DFT results

amorphous Si3N4 with 4.3 NH2 and 4.3 NH per nm², reaction N-H* + HfCl4 → N-HfCl3* + HCl at a full inhibitor layer of (3-aminopropyl)triethoxysilane (bound by APTES → SiC9H22NO3* + H*; 1.7 per nm²), less one molecule per cell,, 1.16 nm² cell, gas at 10 Pa / transition-state theory on HSE06-D3(BJ)//r²SCAN+rVV10 (remark: not checked against measurements; its edge-sharing tetrahedra may be unusually reactive; one patch of a glass that a learned potential made; the separated products may be too high; the slab has a lower form; with estimated vibrations) / Arrhenius activation energy for desorption of the gaseous product at 250 °C: 0.68 eV / log10[k_des(product) (s⁻¹)] at 250 °C: 9.2
a-SiO2 with a surface OH coverage of 4.1 per nm², reaction C2F3O2* + H2O → CF3COOH + OH* at a full inhibitor layer of CF3COOH (bound by CF3COOH + OH* → C2O2F3* + H2O; 3.4 per nm²), surface cell area 1.45 nm², p = 10 Pa / transition-state theory on rev-vdW-DF2//r²SCAN+rVV10 (remark: r2SCAN+rVV10 missed its lab check on layers' densities and losses; one patch of a glass that a learned potential made; the slab has a lower form; with estimated vibrations) / Arrhenius activation energy for desorption of the gaseous product at 250 °C: 0.60 eV / log10[k_des(product) (s⁻¹)] at 250 °C: 11.5
amorphous WO3 with 4.1 OH per nm² (a model of tungsten's native oxide), carrying the product of O-H* + Mo(cht)(CO)3 → O-Mo(CO)3(cht·H)*, reaction Mo(CO)3(cht·H)* + H2 → MoH(CO)3* + cht·H2, surface cell area 1.46 nm², p = 10 Pa / transition-state theory on r²SCAN+rVV10 (remark: not checked against measurements; one patch of a glass that a learned potential made; other bonds change too; the precursor's own reaction is doubtful) / Arrhenius activation energy for desorption of the gaseous product at 250 °C: 0.85 eV / log10 of the attempt frequency for desorption of the volatile product in s⁻¹ at 250 °C: 18.5 / log10[k_des(product) (s⁻¹)] at 250 °C: 10.4
TiN (100), bare, reaction C8H17S* + H2 → OctSH + H* at a full inhibitor layer of 1-octanethiol (bound by OctSH → C8H17S* + ½ H2; 5.6 per nm²), surface cell area 1.78 nm², p = 10 Pa / transition-state theory on r²SCAN+rVV10 (remark: this method missed its lab check on layers' densities and losses) / Arrhenius activation energy for desorption of the gaseous product at 250 °C: 1.48 eV / log10 of the attempt frequency for desorption of the volatile product in s⁻¹ at 250 °C: 21.0 / log10[k_des(product) (s⁻¹)] at 250 °C: 6.8
OH-terminated a-MoO3 (4.1 OH/nm²) as a model for molybdenum native oxide, reaction Ru(EtCp)2 → C14H17Ru* + H* (by C-H scission, and then H2O leaves to the gas; Ru(EtCp)2 = bis(ethylcyclopentadienyl)ruthenium) at a full inhibitor layer of 3-hexyne (bound by hexyne + H* → C6H11*; 2.7 per nm²), less one molecule per cell,, surface cell area 1.46 nm², p = 10 Pa / transition-state theory on optB88-vdW//r²SCAN+rVV10 (remark: not checked against measurements; one patch of a glass that a learned potential made; with estimated vibrations) / Arrhenius activation energy for desorption of the gaseous product at 250 °C: 0.79 eV / log10[k_des(product) (s⁻¹)] at 250 °C: 5.1
a-HfO2 with a surface OH coverage of 6.7 per nm², reaction C2H3O2* + H2O → AcOH + OH* at a full inhibitor layer of acetic acid (bound by AcOH + OH* → C2H3O2* + H2O; 6.7 per nm²), surface cell area 1.19 nm², p = 10 Pa / transition-state theory on rev-vdW-DF2//r²SCAN+rVV10 (remark: r2SCAN+rVV10 missed its lab check on layers' densities and losses; one patch of a glass that a learned potential made; with estimated vibrations) / Arrhenius activation energy for desorption of the gaseous product at 250 °C: 0.55 eV / log10[k_des(product) (s⁻¹)] at 250 °C: 11.8
disordered RuO2 layer on Ru(0001), with 3.8 OH per nm² (a model of ruthenium's native oxide), reaction O-H* + HfCpCl3 → O-HfCl3* + CpH (HfCpCl3 = trichloro(cyclopentadienyl)hafnium), 1.57 nm² cell, gas at 10 Pa / transition-state theory on rev-vdW-DF2//r²SCAN+rVV10 (remark: not checked against measurements; its electronic state is in doubt; one patch of a glass that a learned potential made) / Arrhenius activation energy for desorption of the gaseous product at 250 °C: 0.62 eV / log10[k_des(product) (s⁻¹)] at 250 °C: 10.8
wurtzite CoO(0001) with 5.7 bridging OH per nm² (a model of cobalt's native oxide), carrying the product of Ru(EtCp)2 → C14H17Ru* + H* (by C-H scission, and then H2O leaves to the gas, taking the surface's OH with it), reaction Ru(EtCp)(C7H8)* + H2 → RuH(C7H8)* + EtCpH, surface cell area 1.40 nm², p = 10 Pa / transition-state theory on HSE06-D3(BJ)//r²SCAN+rVV10 (remark: not checked against measurements; other bonds change too; the precursor's own reaction is doubtful) / Arrhenius activation energy for desorption of the gaseous product at 250 °C: 1.11 eV / log10[k_des(product) (s⁻¹)] at 250 °C: 6.9
amorphous TiO2 (4.1 OH per nm²) that has undergone O-H* + MoOCl4 → O-MoOCl3* + HCl, reaction MoOCl3* + H2 → MoHOCl2* + HCl, surface cell area 1.46 nm², p = 10 Pa / transition-state theory on HSE06-D3(BJ)//r²SCAN+rVV10 (remark: not checked against measurements; one patch of a glass that a learned potential made; with estimated vibrations) / Arrhenius activation energy for desorption of the gaseous product at 250 °C: 0.32 eV / log10[k_des(product) (s⁻¹)] at 250 °C: 11.0
clean (0001) surface of cobalt, reaction C6H9* + H2 → hexyne + H* at a full inhibitor layer of 3-hexyne (bound by hexyne → C6H9* + ½ H2; 3.4 per nm²), surface cell area 1.47 nm², p = 10 Pa / transition-state theory on r²SCAN+rVV10 (remark: this method missed its lab check on layers' densities and losses) / Arrhenius activation energy for desorption of the gaseous product at 250 °C: 1.81 eV / log10 of the attempt frequency for desorption of the volatile product in s⁻¹ at 250 °C: 20.2 / log10[k_des(product) (s⁻¹)] at 250 °C: 2.7
hydroxylated monoclinic ZrO2(-111), with 4.5 bridging OH per nm², reaction O-H* + Ru(EtCp)(dmpd) → O-Ru(EtCp)* + Hdmpd (Ru(EtCp)(dmpd) = (2,4-dimethylpentadienyl)(ethylcyclopentadienyl)ruthenium), 1.33 nm² cell, gas at 10 Pa / transition-state theory on r²SCAN+rVV10 (remark: not checked against measurements) / Arrhenius activation energy for desorption of the gaseous product at 250 °C: 0.72 eV / log10 of the attempt frequency for desorption of the volatile product in s⁻¹ at 250 °C: 19.0 / log10[k_des(product) (s⁻¹)] at 250 °C: 12.1
bare W(110), reaction [C6H5N]H* + Mo(NtBu)2(NMe2)2 → [C6H5N]Mo(NtBu)2(NMe2)* + HNMe2 (Mo(NtBu)2(NMe2)2 = bis(tert-butylimido)bis(dimethylamido)molybdenum) at a full inhibitor layer of aniline (bound by aniline → C6H6N* + ½ H2; 2.7 per nm²), 1.48 nm² cell, gas at 10 Pa / transition-state theory on r²SCAN+rVV10 (remark: not checked against measurements; with estimated vibrations) / Arrhenius activation energy for desorption of the gaseous product at 250 °C: 0.58 eV / log10 of the attempt frequency for desorption of the volatile product in s⁻¹ at 250 °C: 16.8 / log10[k_des(product) (s⁻¹)] at 250 °C: 11.3
Si(100)-(2×1) with one Si–NH2 and one Si–H per dimer and all Si–NH2 sites along the same edge of the row, reaction N-H* + MoOCl4 → N-MoOCl3* + HCl, surface cell area 1.18 nm², p = 10 Pa / transition-state theory on HSE06-D3(BJ)//r²SCAN+rVV10 (remark: not checked against measurements; the adsorbed by-product has given its proton to another atom) / Arrhenius activation energy for desorption of the gaseous product at 250 °C: 1.19 eV / log10[k_des(product) (s⁻¹)] at 250 °C: 5.5
a-Al2O3 with a surface OH coverage of 7.2 per nm², reaction O-H* + MoO2(acac)2 → O-MoO2(acac)* + Hacac (MoO2(acac)2 = bis(acetylacetonato)dioxomolybdenum) at a full inhibitor layer of bis(dimethylamino)dimethylsilane (bound by SiMe2(NMe2)2 + H* → SiC4H12N* + C2H7N; 1.8 per nm²), surface cell area 1.11 nm², p = 10 Pa / transition-state theory on ωB97M-V//r²SCAN+rVV10 (remark: not checked against measurements; one patch of a glass that a learned potential made; the slab has a lower form; with estimated vibrations) / Arrhenius activation energy for desorption of the gaseous product at 250 °C: 0.53 eV / log10[k_des(product) (s⁻¹)] at 250 °C: 12.8
clean (111) surface of copper, reaction [CHO2]* + Ru(tmm)(CO)3 → [CHO2]Ru(tmm)(CO)2* + CO (Ru(tmm)(CO)3 = tricarbonyl(trimethylenemethane)ruthenium) at a full inhibitor layer of HCOOH (bound by HCOOH → CHO2* + ½ H2; 6.7 per nm²), surface cell area 1.48 nm², p = 10 Pa / transition-state theory on r²SCAN+rVV10 (remark: not checked against measurements; with estimated vibrations) / Arrhenius activation energy for desorption of the gaseous product at 250 °C: 0.23 eV / log10 of the attempt frequency for desorption of the volatile product in s⁻¹ at 250 °C: 14.5 / log10[k_des(product) (s⁻¹)] at 250 °C: 12.3
a-Ta2O5 with a surface OH coverage of 4.7 per nm², reaction O-H* + SiMe3(NMe2) → O-SiMe3* + HNMe2 (SiMe3(NMe2) = (dimethylamino)trimethylsilane), surface cell area 1.27 nm², p = 10 Pa / transition-state theory on HSE06-D3(BJ)//r²SCAN+rVV10 (remark: not checked against measurements; one patch of a glass that a learned potential made; the slab has a lower form) / Arrhenius activation energy for desorption of the gaseous product at 250 °C: 0.41 eV
clean (111) surface of platinum, reaction C4H7O* + H2O → butanal + OH* at a full inhibitor layer of butanal (bound by butanal → C4H7O* + ½ H2; 5.4 per nm²), surface cell area 1.67 nm², p = 10 Pa / transition-state theory on rev-vdW-DF2//r²SCAN+rVV10 (remark: r2SCAN+rVV10 missed its lab check on layers' densities and losses; other bonds change too) / Arrhenius activation energy for desorption of the gaseous product at 250 °C: 0.69 eV / log10[k_des(product) (s⁻¹)] at 250 °C: 11.0